{"formula": "NbVO₅", "sg": "Cc", "xc": "DFT (r2SCAN)", "shortest O nearest-neighbour distance [Å]": 1.631, "distance from O to its farthest first-shell neighbor [Å]": 2.163}
{"formula": "Pb₂ZnReO₆", "sg": "I4/m", "xc": "DFT (LDA)", "remark": "doubtful: it includes the strain energy of another functional's geometry", "enthalpy of formation [eV/atom]": -1.63}